Compound  Space group  Method  Average volume per atom [A^3/atom]
ordered Mg₀.₅Zn₀.₅O  R3̄m, #166  HSE  9.5
CaSiZn  F4̄3m, #216  HSE  21.3